Task: estimate the r²SCAN result for interstitial hydrogen (H_i) in Mo4N3 in Imm2, no. 44 (remark: in a cell of 14 atoms).
Answer: binding energy of one added H atom -0.31 eV and volume that one added H atom takes up 1.6 Å³

Task: estimate the r²SCAN result for interstitial H in CsPd5As3 in Cmcm (remark: in a cell of 36 atoms).
Answer: binding energy of one added H atom -0.16 eV and volume that one added H atom takes up 4.0 Å³

Q: What does r²SCAN give for interstitial hydrogen (H_i) in CuZn3 in P3m1, no. 156?
A: The binding energy of one added H atom is -0.35 eV, the volume that one added H atom takes up is 4.2 Å³ and the change of the cell's net moment with one H atom added is 0.00 μB.

Task: estimate the r2SCAN+rVV10 result for interstitial H in luzonite-type In3GaAs4 in P-43m.
Answer: binding energy of one added H atom -1.53 eV, volume that one added H atom takes up 17.9 Å³ and change of the cell's net moment with one H atom added 0.00 μB

Task: estimate the r2SCAN+rVV10 result for interstitial hydrogen (H_i) in InSnSb in P3m1, no. 156.
Answer: binding energy of one added H atom -0.76 eV, volume that one added H atom takes up 6.0 Å³ and change of the cell's net moment with one H atom added 0.00 μB

Task: estimate the r2SCAN+rVV10 result for interstitial H in BiIn2Te3 in Immm.
Answer: binding energy of one added H atom -0.91 eV, volume that one added H atom takes up 10.0 Å³ and change of the cell's net moment with one H atom added 0.00 μB

Task: estimate the r²SCAN result for interstitial hydrogen (H_i) in MgSi in P2_1/m, no. 11.
Answer: binding energy of one added H atom -0.43 eV, volume that one added H atom takes up 2.3 Å³ and change of the cell's net moment with one H atom added 0.00 μB

Task: estimate the r²SCAN result for interstitial hydrogen (H_i) in ScPd4Au3 in I4/mmm, no. 139.
Answer: binding energy of one added H atom -0.29 eV, volume that one added H atom takes up 3.0 Å³ and change of the cell's net moment with one H atom added 0.00 μB

Task: estimate the PBEsol result for interstitial hydrogen (H_i) in Cr3Si-type Nb3Si.
Answer: binding energy of one added H atom 0.31 eV, volume that one added H atom takes up 3.3 Å³ and change of the cell's net moment with one H atom added 0.00 μB

Task: estimate the r²SCAN result for interstitial hydrogen (H_i) in θ-TaN in P-6m2, no. 187.
Answer: binding energy of one added H atom -1.08 eV, volume that one added H atom takes up 2.5 Å³ and change of the cell's net moment with one H atom added 0.00 μB

Task: estimate the r²SCAN result for interstitial hydrogen (H_i) in ZrTi4N6 in Cmcm, no. 63.
Answer: binding energy of one added H atom -0.47 eV, volume that one added H atom takes up 2.2 Å³ and change of the cell's net moment with one H atom added 0.00 μB

Task: estimate the r²SCAN result for interstitial hydrogen (H_i) in CrB-type YSi.
Answer: binding energy of one added H atom 0.50 eV, volume that one added H atom takes up 0.5 Å³ and change of the cell's net moment with one H atom added 0.00 μB

Q: What does r2SCAN+rVV10 give for interstitial hydrogen (H_i) in MgHg2Cd2Te5 in I-4m2, no. 119 (remark: may include the filling of a band)?
A: The binding energy of one added H atom is -1.61 eV.

Q: What does r²SCAN give for interstitial hydrogen (H_i) in Pd9GaSn2 in I4mm, no. 107?
A: The binding energy of one added H atom is 0.04 eV, the volume that one added H atom takes up is 1.9 Å³ and the change of the cell's net moment with one H atom added is 0.00 μB.

Task: estimate the r²SCAN result for interstitial hydrogen (H_i) in Zr4AlC2 in Cmcm, no. 63.
Answer: binding energy of one added H atom 1.08 eV, volume that one added H atom takes up 1.1 Å³ and change of the cell's net moment with one H atom added 0.00 μB

Task: estimate the r²SCAN result for interstitial hydrogen (H_i) in Sc2ZrN3 in Immm, no. 71.
Answer: binding energy of one added H atom -1.59 eV, volume that one added H atom takes up 2.9 Å³ and change of the cell's net moment with one H atom added 0.00 μB

Task: estimate the r²SCAN result for interstitial H in Fe2CoSn in F-43m.
Answer: binding energy of one added H atom -0.59 eV and volume that one added H atom takes up 4.1 Å³

Q: What does r²SCAN give for interstitial hydrogen (H_i) in Hf2Ni6Pt in C2/m, no. 12?
A: The binding energy of one added H atom is 0.30 eV, the volume that one added H atom takes up is 1.7 Å³ and the change of the cell's net moment with one H atom added is 0.00 μB.

Q: What does r²SCAN give for interstitial hydrogen (H_i) in Ca5Ge3 in I4/mcm, no. 140 (remark: in a cell of 16 atoms)?
A: The binding energy of one added H atom is 0.80 eV and the volume that one added H atom takes up is -5.2 Å³.

Q: What does r²SCAN give for interstitial hydrogen (H_i) in YNi4As in Cmmm, no. 65?
A: The binding energy of one added H atom is 0.25 eV, the volume that one added H atom takes up is 2.9 Å³ and the change of the cell's net moment with one H atom added is 0.00 μB.

Task: estimate the r²SCAN result for interstitial hydrogen (H_i) in Mo3C2 in R-3c, no. 167 (remark: in a cell of 10 atoms).
Answer: binding energy of one added H atom -0.15 eV and volume that one added H atom takes up 0.9 Å³

Q: What does r²SCAN give for interstitial hydrogen (H_i) in Sc2CoGa8 in P4/mmm, no. 123 (remark: in a cell of 22 atoms)?
A: The binding energy of one added H atom is -0.72 eV and the volume that one added H atom takes up is 3.8 Å³.

Task: estimate the r²SCAN result for interstitial hydrogen (H_i) in half-Heusler NiZnSb.
Answer: binding energy of one added H atom -0.78 eV, volume that one added H atom takes up 5.7 Å³ and change of the cell's net moment with one H atom added 0.00 μB

Q: What does r²SCAN give for interstitial hydrogen (H_i) in Zr5N6 in C2/m, no. 12?
A: The binding energy of one added H atom is -0.33 eV, the volume that one added H atom takes up is 1.2 Å³ and the change of the cell's net moment with one H atom added is 0.00 μB.